First-principles data

crystal & space group & system & theory & remark & result \\
\hline
Gd in place of Zr at the 180° domain wall on (010) in polar orthorhombic (Pca21) ZrO2 & - & with the tetragonal pattern reversed and the polar layers in register, which is locally Pbca, charge -1, defect at (0, 0, 0) of the non-polar parent's cell, one defect per 54 Å² of wall & LDA on r2SCAN+rVV10 geometries & not checked against measurements; uncorrected for its images' field, which can attract the wall & E_bind (defect–wall, positive when attractive) 0.044 eV; energy difference between the two domains (absolute value) 0.000 eV \\
Al & Fm-3m & (111) cleavage with W replacing Al atoms at the fracture plane, W coverage 3.63 atoms nm⁻² or 1 per 4 primitive 1×1 cells, no net cell charge, cleavage through a 2.30 Å interlayer gap & RPBE on rescaled r2SCAN geometries & the same calculation in r2SCAN missed its lab check & relaxed ΔW_sep per W atom (bulk-to-surface E_seg, negative if embrittling) 0.58 eV; relative change in relaxed work of separation with respect to the pure crystal 21.6 % \\
monolayer MoS2 & - & one impact of a neutral 5 eV Cl atom, incident along the normal, aimed at a point 0.1 Å from the highest Mo atom, on a line that passes 1.77 Å from S at the top and 1.80 Å from S at the top, slab at 0 K, depths below the host's highest atom, negative above it & r2SCAN molecular dynamics & one trajectory, not a mean & change in potential energy ΔU at t = 1.3 fs -0.29 eV; change in potential energy ΔU at t = 13 fs -0.35 eV; change in potential energy ΔU at t = 24.8 fs 0.19 eV; change in potential energy ΔU at t = 40.9 fs 2.89 eV; change in potential energy ΔU at t = 47.2 fs 3.64 eV; change in potential energy ΔU at t = 75.6 fs 2.77 eV \\
CaNi2Si2 (calcium nickel silicide) & I4/mmm & - & r2SCAN meta-GGA & not checked against measurements & ρλ along the a axis at constant λ 8.73 ×10⁻¹⁶ Ω m²; resistivity–mean free path product for transport along c, constant-λ approximation 11.3 ×10⁻¹⁶ Ω m²; directionally averaged resistivity–mean free path product, constant-λ approximation 9.45 ×10⁻¹⁶ Ω m² \\
amorphous In-Ga-Zn oxide (In:Ga:Zn = 2:3:1) & - & Ga atom (neighbours O at 1.81, 1.86 and 1.88 Å; H at 1.60 Å; nearest metal Zn at 3.06 Å; 1.6 Å from the defect) at an O vacancy holding one H (charge +1; as H on metal; the missing O was bonded to 2 In, 1 Ga and 1 Zn; nearest metals Ga at 1.8 Å, In at 2.1 Å, Zn at 2.5 Å, In at 2.5 Å and In at 3.6 Å) & HSE06 on r2SCAN geometries & such values missed their lab check; a learned potential made the glass & NQCC C_Q for Ga-71 -14.5 MHz; electric field gradient asymmetry parameter 0.88 \\
Co_Se in free-standing monolayer 2H-MoSe2 & - & - & rev-vdW-DF2 & - & q at EF = E_VBM + Eg/2 0.00 e \\
*CHNH → *CH + *NH on the Si-terminated (111) facet of C54-TiSi2 & - & - & rev-vdW-DF2 & the surface itself rearranges & r(C···N) of the scissile bond in the transition structure 1.94 Å; imaginary frequency of the transition state (magnitude, rigid slab) 378 1/cm; net Bader charge of the adsorbate at the transition state -2.24 e; ΔZPE‡ (forward) -0.10 eV \\
CH2N(a) → CH2(a) + N(a) on CoAl(110)-Al/Co & - & - & rev-vdW-DF2 & not checked against measurements & ΔE_rxn (species adsorbed separately) 0.30 eV \\
hexagonal La2O3 & P-3m1 & Si on La's site next to interstitial O, in its lowest form at each charge & DD-r2SCAN & not checked against measurements & minimum principal component of the elastic dipole tensor, charge state -1, Fermi level at the valence band maximum (positive for expansion) -2.8 eV; elastic dipole P_mid (intermediate eigenvalue, positive for outward expansion of the crystal), charge -1, EF = VBM 1.6 eV; P1 in the -1 charge state for EF = Ev (elastic dipole principal values ordered P1 ≥ P2 ≥ P3, positive for dilatation of the crystal) 9.4 eV \\
monoclinic HfO2 & P21/c & Hf-site Ag (AgHf), M_tot = 0 μ_B at q = +1, M_tot = 1 μ_B at q = 0 & DD-r2SCAN + one-dimensional multiphonon theory with HSE06 coupling & one charge is never the lowest (negative U); the carrier changes its orbital on the way; one vibration describes it poorly; the host also self-traps holes; from an extrapolated curve; such values missed their lab check badly, and real capture can be far faster & direct MPE hole capture cross section at room temperature (initial charge 0) 8.9e-22 cm² \\
low-density amorphous structure of InGaZnO4 at 4.75 grams per cubic centimetre & - & Zn atom (neighbours O at 1.83 and 2.09 Å; H at 1.63 Å; nearest metal In at 2.76 Å; 1.63 Å from the defect) at an O vacancy holding one H (charge 0; as H on metal; the missing O was bonded to 2 In and 1 Zn; nearest metals Zn at 1.7 Å, In at 2.3 Å, In at 2.4 Å, Ga at 3.2 Å and Ga at 3.7 Å) & r2SCAN meta-GGA & not checked against measurements; a learned potential made the glass; the isotropic part lacks core polarization; this form is never the stable one in HSE06 & isotropic HFCC of ⁶⁷Zn -1.0 MHz; ⁶⁷Zn hyperfine tensor eigenvalue closest to zero -5.3 MHz; intermediate-magnitude principal value of the ⁶⁷Zn hyperfine tensor -7.4 MHz; principal value of A(⁶⁷Zn) with the largest magnitude 9.8 MHz \\
gaseous TiO(OH) & - & name: hydroxooxotitanium & ωB97M-V//ωB97X-D3(BJ) & not checked against measurements; a ground state's spin is unsure & EA_adiab 1.04 eV \\
Ta(CH3O)3* + NH* formation from Ta(CH3O)3(NH)* on the (10-11) plane of ε-TaN with a terminating N layer & - & - & RPBE//rev-vdW-DF2 & this method puts whole depositions too far uphill & ΔE_rxn (species adsorbed separately) -0.20 eV \\
gas-phase dissociation GaF3(thf)⁺ (in loosely held pieces) → GaF3 + THF⁺ & - & thf: tetrahydrofuran & ωB97M-V//ωB97X-D3(BJ) & not checked against measurements & D(0 K) 0.33 eV \\
Si-doped t-ZrO2 (P42/nmc) at 6.25% of cation sites, with dopants filling successive neighbouring cation planes perpendicular to the polar-phase b axis & - & fully relaxed Zr30Si2O64 supercell & DFT (PBEsol) & not checked against measurements & ε∞ (mean) 5.48 \\
CH3CH(CH2)NC(CH3)NCH(CH3)CH3(a) → CH3CH(CH3)NC(CH3)NC(CH2)CH3(a) + H(a) on CoSi(100)-Co/Si & - & - & optB88-vdW//rev-vdW-DF2 & not checked against measurements & ΔE_rxn (species adsorbed separately) -0.02 eV \\
a free-standing (0001) film of 6 cation layers cut from wurtzite (P63mc) GaN & - & bare & r2SCAN+rVV10 & not checked against measurements; unsure, as the film's gap is nearly or fully closed in r2SCAN+rVV10 & ΔE_vac (P+ surface minus P− surface) -2.36 eV \\
a shorted capacitor of tetragonal (P4mm) PbTiO3 (001) between Ru-ended RuAl(001) electrodes & - & 17 cation planes thick, ending in TiO2, CsCl-type RuAl strained to fit the film, abrupt single-domain model, planes counted from the interface that the polarization points away from & r2SCAN+rVV10 & not checked against measurements; the electrode is strained by up to 8.0% & avg. cation Bader charge, cation plane no. 1 2.20 e; avg. cation Bader charge, cation plane no. 2 1.43 e; avg. cation Bader charge, cation plane no. 3 2.30 e; avg. cation Bader charge, cation plane no. 4 1.43 e; avg. cation Bader charge, cation plane no. 5 2.30 e; avg. cation Bader charge, cation plane no. 6 1.43 e \\
pristine Cu(111) & - & inhibitor layer of phenylphosphonic acid (bound by PhPO3H2 → PC6H6O3* + ½ H2), cell footprint 1.48 nm² & optB88-vdW//r2SCAN+rVV10 & r2SCAN+rVV10 missed its lab check on layers' densities and losses & reaction energy per added molecule from 4 to 4.7 per nm² -1.28 eV; reaction energy per added molecule from 4.7 to 5.4 per nm² 1.48 eV \\
zinc-blende GeSi & F-43m & complex of H in an interstitial position and O in an interstitial position (H_{i}–O_{i}), an ordered alloy, charge +1, atom: Ge with 1 O at 1.94 Å and 3 Si at 2.36 to 2.39 Å, 1.9 Å from the defect & HSE06 ΔSCF on r2SCAN geometries & such values missed their lab check; one k-point can split like atoms by about 0.3 eV; it made Ge-O's shifts about four times too small & change in germanium 2p binding energy from its perfect-crystal value 1.10 eV \\
amorphous multicomponent oxide with In, Ga and Zn cations in a mole ratio of 5:1:6 & - & O atom (bonded to 2 In, 1 Ga and 1 Zn; 2.59 Å from the defect) at an O vacancy (charge 0; the missing O was bonded to 1 In, 1 Ga and 2 Zn; nearest metals Ga at 1.7 Å, In at 1.8 Å, Zn at 1.9 Å, Zn at 2.8 Å and Zn at 2.9 Å) & r2SCAN meta-GGA & not checked against measurements; a learned potential made the glass; with the core hole its sign may differ & initial-state O 1s core-level binding energy shift relative to the O average in the defect-free film 0.29 eV; initial-state O 1s core-level shift (CLS) from the same atom's binding energy in the pristine structure 0.23 eV \\
clean (100) surface of TiN & - & surface Ti atom (bonded to 5 N, and to O of the adsorbate; level with the adsorbate-free surface's top heavy atom; one of 2 alike) beside reacted HCOOH (split into CHO2 (on Ti) and H (on N)), adsorbed at an areal density of 0.86/nm² & RPBE ΔSCF on r2SCAN+rVV10 geometries & its lab check passed, but had no case like this; other products may be lower & ΔEB(Ti 2p3/2) relative to the substrate line 0.21 eV \\
amorphous In-Ga-Zn oxide (In:Ga:Zn = 1:1:4) & - & Zn atom (bonded to 4 O at 1.92 to 1.97 Å), defect-free, quenched sample 2 & HSE06 on r2SCAN geometries & such values missed their lab check; a learned potential made the glass & C_Q(⁶⁷Zn) -15.4 MHz \\
rutile TiO2 with 2 Al for Ti and 1 O vacancy in 8 formula units & - & lowest arrangement found, (001) film at 0% biaxial strain, space group Cm, the ideal rutile cell's axes a ≤ b & DFT (PBEsol) & the same calculation in r2SCAN+rVV10 missed its lab check; r2SCAN+rVV10 missed a lab check of how strain shifts anatase's soft mode; undoped rutile TiO2 comes out much too soft & a-axis soft-mode frequency 264 1/cm; frequency of the soft mode polarized along b 264 1/cm; soft-mode frequency along the c axis 129 1/cm; soft-mode share of the a-axis lattice permittivity 0.17; fractional soft-mode contribution to ε_ion along b 0.17; soft-mode dielectric strength normalised to the sum over all polar phonons (E ∥ c) 0.41 \\
amorphous SiO2 after drying, with exposed, strained Si and a free OH coverage of 1.4 per nm² & - & reaction BCl3 → BCl2* + Cl* (opening one of the surface's Si-O bonds), supercell area 1.45 nm², p_gas = 10 Pa & transition-state theory on ωB97M-V//r2SCAN+rVV10 & r2SCAN+rVV10 missed its lab check on sticking probabilities; one patch of a glass that a learned potential made; the product can fall back, so it assumes a further step that takes 1 s; the slab has a lower form & base-10 logarithm of the per-site net rate in s⁻¹ at 150 °C, assuming no competing reactions 3.6; base-10 logarithm of the per-site net rate in s⁻¹ at 250 °C, assuming no competing reactions 3.1; base-10 logarithm of the per-site net rate in s⁻¹ at 350 °C, assuming no competing reactions 1.6; base-10 logarithm of the per-site net rate in s⁻¹ at 450 °C, assuming no competing reactions -0.2 \\
the reaction cyclo[CCHCHCHCH]* + O* → cyclo[CCCHCHCH]* + OH* on Ru(10-11) & - & - & RPBE//rev-vdW-DF2 & not checked against measurements & ΔE_rxn (species adsorbed separately) 0.52 eV \\
amorphous Al2O3 with 7.2 F per nm² & - & C atom (bonded to 3 H and N; one of 6 alike) of intact adsorbed SiH(NMe2)3, coverage 0.90 per nm² & HSE06 ΔSCF on r2SCAN+rVV10 geometries & its lab check passed, but had no case like this; one small patch, and a learned potential made the glass; the surface is metastable, as it has a lower form & C 1s XPS binding energy referred to the vacuum level of the surface before adsorption and calibrated to a single measured peak 292.11 eV \\
Fe & Im-3m & cleavage through a sheet of Sn on Fe sites in the (110) plane, 4.55 Sn per nm² or 1 per 4 primitive cells of the plane, neutral cell, cut between atomic planes 1.97 Å apart & RPBE on rescaled PBEsol geometries & not checked against measurements & W_sep(with Sn) − W_sep(pure) per Sn atom for rigid cleavage -1.32 eV; rigid-block cohesive strength estimated at the separation of maximum traction in PBEsol 25.8 GPa; relative change in cohesive strength vs. the pure crystal (estimated at the separation where the PBEsol traction peaks) -14.5 % \\
gaseous ScBr3 & - & name: scandium tribromide & ωB97M-V//ωB97X-D3(BJ) & - & Sc 3d contribution to the orbital occupied by the extra electron at the optimized anion geometry 60 %; Sc 4s contribution to the orbital occupied by the extra electron at the optimized anion geometry 21 %; fraction of the relaxed anion's excess-electron orbital outside the occupied free-atom shells 19 %; root-mean-square orbital radius r_rms of the excess electron (relaxed anion) 1.5 Å \\
ZrAl & Cmcm & randomly placed Zr atoms on Al sites, 6.2 per 100 lattice sites, or 12% of the Al sites & r2SCAN on PBEsol geometries & - & DOS at EF 0.65 states/(eV atom) \\
Gd/Ta co-substituted Pca2₁ HfO2 (Gd on 6.25% of cation sites, Ta on 6.25% of cation sites) & - & fully relaxed, single Hf28Gd2Ta2O64 SQS & r2SCAN+rVV10 & - & average QTAIM atomic charge of Gd 2.21 e; average QTAIM atomic charge of Hf 2.73 e; average QTAIM atomic charge of Ta 3.04 e; average QTAIM atomic charge of O -1.36 e \\
silylation channel of the gas-phase AlH(CH3)2 + SiHCl3 reaction leading to Al(SiCl3)(CH3)2 + H2 & - & - & transition-state theory with Eckart tunneling on r2SCAN-D4//ωB97X-D3(BJ) & not checked against measurements & log10 of the high-pressure-limit rate constant (cm³ molecule⁻¹ s⁻¹) at 100 °C -24.2; log10 of the high-pressure-limit rate constant (cm³ molecule⁻¹ s⁻¹) at 200 °C -22.3; log10 of the high-pressure-limit rate constant (cm³ molecule⁻¹ s⁻¹) at 300 °C -20.9; log10 of the high-pressure-limit rate constant (cm³ molecule⁻¹ s⁻¹) at 400 °C -20.0 \\